Computed values

| formula | system | method | remark | result |
|---|---|---|---|---|
| a-InGaZnO (In:Ga:Zn = 2:1:1) | O atom (bonded to 1 In, 1 Ga and 1 Zn; 3.76 Å from the defect) at an O vacancy holding one H (charge -1; as H on metal; the missing O was bonded to 3 In and 1 Zn; nearest metals In at 1.8 Å, In at 2.1 Å, Zn at 2.2 Å, In at 2.3 Å and Ga at 3.2 Å) | LAK on r²SCAN geometries | such values missed their lab check; a learned potential made the glass; it may ionize in a larger cell; metals trap two of the electrons, and in HSE06 such forms are almost never as stable as charge +1; the sign means little, as η is near 1 | ¹⁷O C_Q 4.49 MHz |
| a-InGaZnO (In:Ga:Zn = 4:1:1) | O atom (bonded to 2 In and 1 Ga at 1.91 to 2.11 Å), defect-free, quenched sample 5 | HSE06 on r²SCAN geometries | such values missed their lab check; a learned potential made the glass | ¹⁷O C_Q 4.59 MHz |
| amorphous InZnO_x (In/Zn = 5/1) | O atom (bonded to 4 In; 3.43 Å from the defect) at an O vacancy holding one H (charge +1; as H on metal; the missing O was bonded to 3 In; nearest metals In at 1.9 Å, In at 2.0 Å, In at 2.1 Å, In at 3.6 Å and In at 3.7 Å) | HSE06 on r²SCAN geometries | such values missed their lab check; a learned potential made the glass | ¹⁷O C_Q -1.62 MHz |
| a-InGaZnO (In:Ga:Zn = 2:1:3) | O atom (bonded to 1 Ga and 3 Zn at 1.96 to 2.03 Å), defect-free, quenched sample 6 | HSE06 on r²SCAN geometries | such values missed their lab check; a learned potential made the glass | ¹⁷O C_Q -3.27 MHz |
| amorphous InGaO_x (In/Ga = 1/1) | O atom (bonded to 1 In and 2 Ga at 1.88 to 2.27 Å), defect-free, quenched sample 7 | HSE06 on r²SCAN geometries | such values missed their lab check; a learned potential made the glass | ¹⁷O C_Q 6.94 MHz |
| amorphous GaZnO_x (Ga/Zn = 5/1) | O atom (bonded to 2 Ga and 1 Zn; 3.05 Å from the defect) at interstitial H (charge -1; as a hydroxyl; nearest metals Ga at 2.3 Å, Zn at 2.4 Å, Ga at 2.6 Å, Ga at 3.1 Å and Zn at 3.2 Å) | HSE06 on r²SCAN geometries | such values missed their lab check; a learned potential made the glass; metals trap two of the electrons | ¹⁷O C_Q 4.80 MHz |
| a-InGaZnO (In:Ga:Zn = 1:4:1) | O atom (bonded to 1 In and 2 Ga at 1.84 to 2.17 Å), defect-free, quenched sample 5 | r2SCAN meta-GGA | such values missed their lab check; a learned potential made the glass | ¹⁷O C_Q 6.22 MHz; quadrupolar asymmetry parameter η_Q 0.21 |
| amorphous InGaO_x (In/Ga = 1/2) | O atom (bonded to 2 In and 2 Ga; 3.76 Å from the defect) at interstitial H (charge +1; as a hydroxyl; nearest metals Ga at 2.3 Å, Ga at 2.4 Å, In at 2.8 Å, Ga at 3.0 Å and Ga at 3.0 Å) | r2SCAN meta-GGA | such values missed their lab check; a learned potential made the glass | ¹⁷O C_Q 3.09 MHz; quadrupolar asymmetry parameter η_Q 0.23 |
| amorphous In-Ga-Zn oxide (In:Ga:Zn = 5:1:3) | O atom (bonded to 3 In at 2.08 to 2.10 Å), defect-free, quenched sample 6 | HSE06 on r²SCAN geometries | such values missed their lab check; a learned potential made the glass | ¹⁷O C_Q 4.44 MHz |
| amorphous In-Ga-Zn oxide (In:Ga:Zn = 10:1:1) | O atom (bonded to 3 In and 1 Zn; 3.32 Å from the defect) at an O vacancy with one H 2.6 Å away (charge -1; as H on metal; the missing O was bonded to 3 In; the metals nearest to the vacant site are In at 1.9 Å, In at 2.2 Å, In at 2.3 Å, In at 2.9 Å and Zn at 3.2 Å) | r2SCAN meta-GGA | such values missed their lab check; a learned potential made the glass; it may ionize in a larger cell; metals trap two of the electrons, and in HSE06 such forms are almost never as stable as charge +1 | ¹⁷O C_Q 1.66 MHz; quadrupolar asymmetry parameter η_Q 0.50 |
| a-InGaZnO (In:Ga:Zn = 2:1:2) | O atom (bonded to 2 In and 1 Ga; 3.30 Å from the defect) at an O vacancy (charge +2; the missing O was bonded to 2 In, 1 Ga and 1 Zn; nearest metals Ga at 2.1 Å, Zn at 2.4 Å, In at 2.4 Å, In at 2.7 Å and Ga at 3.0 Å) | r2SCAN meta-GGA | such values missed their lab check; a learned potential made the glass; includes a lasting rearrangement of the glass | ¹⁷O C_Q 4.56 MHz; quadrupolar asymmetry parameter η_Q 0.11 |
| amorphous In-Ga-Zn oxide (In:Ga:Zn = 3:1:1) | O atom (bonded to 1 In, 1 Ga and 1 Zn; to 3 In and 1 Ga without the defect; 3.30 Å from the defect) at interstitial H (charge -1; as a hydroxyl; nearest metals Ga at 2.4 Å, Ga at 2.4 Å, In at 3.0 Å, In at 3.0 Å and Zn at 3.3 Å) | r2SCAN meta-GGA | such values missed their lab check; a learned potential made the glass; metals trap two of the electrons, and in HSE06 such forms are almost never as stable as charge +1; includes a lasting rearrangement of the glass | ¹⁷O C_Q 5.55 MHz; quadrupolar asymmetry parameter η_Q 0.39 |
| amorphous InZnO_x (In/Zn = 1/5) | O atom (bonded to 1 In and 3 Zn; 3.72 Å from the defect) at interstitial H (charge +1; as a hydroxyl; nearest metals Zn at 2.4 Å, Zn at 2.4 Å, Zn at 2.5 Å, Zn at 2.8 Å and Zn at 2.8 Å) | HSE06 on r²SCAN geometries | such values missed their lab check; a learned potential made the glass | ¹⁷O C_Q -1.82 MHz |
| a-InGaZnO4 cooled at a rate of 3 × 10¹² K/s | O atom (bonded to 2 In and 2 Zn; 2.76 Å from the defect) at an O vacancy (charge 0; the missing O was bonded to 2 In and 2 Zn; nearest metals In at 1.9 Å, In at 1.9 Å, Zn at 2.2 Å, Zn at 2.3 Å and Ga at 3.4 Å) | r2SCAN meta-GGA | such values missed their lab check; a learned potential made the glass | ¹⁷O C_Q 2.77 MHz; quadrupolar asymmetry parameter η_Q 0.52 |
| amorphous In-Ga oxide (In:Ga = 3:1) | O atom (bonded to 4 In at 2.09 to 2.26 Å), defect-free, quenched sample 5 | HSE06 on r²SCAN geometries | such values missed their lab check; a learned potential made the glass | ¹⁷O C_Q -1.77 MHz |
| amorphous InZnO_x (In/Zn = 1/1) | O atom (bonded to 2 In and 2 Zn; 2.64 Å from the defect) at an O vacancy with one H 3.6 Å away (charge -1; as H on metal; the missing O was bonded to 1 In and 3 Zn; the metals nearest to the vacant site are In at 2.0 Å, Zn at 2.1 Å, In at 2.4 Å, In at 2.6 Å and Zn at 3.1 Å) | HSE06 on r²SCAN geometries | such values missed their lab check; a learned potential made the glass; it may ionize in a larger cell; metals trap two of the electrons, and in HSE06 such forms are almost never as stable as charge +1 | ¹⁷O C_Q -1.18 MHz |